Calculated properties

elemental silicon-I, substitutional B (BSi), charge state -1 | HSE06 | B–Si distance to the 4 nearest Si neighbors 2.09 Å | harmonic boron–silicon stretch constant for the 4 closest silicon atoms 6.4 eV/Å²